With r2SCAN+rVV10//rev-vdW-DF2, we obtain for the surface reaction CH3CH(CH3)OH(ad) → CH3CH(CH3)O(ad) + H(ad) on ethylbenzene-modified Ru(0001) (1.3 molecules nm⁻²) (1.59 nm² cell, PhEt: ethylbenzene) (remark: the same calculation in rev-vdW-DF2 missed its lab check on clean surfaces' barriers; any barrier to entering the layer is left out) a saddle-point energy with respect to the gaseous reactant of -0.35 eV.